Crystal & Symmetry & Method & Volume [Å³ per atom] \\
\hline
Y$_{3}$Ni$_{2}$CuAl$_{3}$ & P$\bar{6}$2m & r²SCAN & 18.3 \\
double perovskite Ba$_{2}$CdTeO$_{6}$ & - & r²SCAN+D3(BJ)-ATM & 14.6 \\
Ti$_{3}$Ir$_{2}$In$_{3}$ & P$\bar{6}$2m & GGA-PBEsol & 17.3 \\
MoFe$_{2}$Pt$_{3}$ & P4/mmm & r²SCAN & 14.3 \\
Ni$_{10}$Au$_{2}$InCo$_{3}$ & Pmmm & r²SCAN & 12.2 \\
Ga2BN2As & Imm2 & HSE & 12.1 \\
In10N2AsP3Sb4 & Pm & GGA-PBEsol & 27.0 \\
CoPdSn$_{2}$ & P$\bar{3}$m1 & GGA-PBEsol & 18.0 \\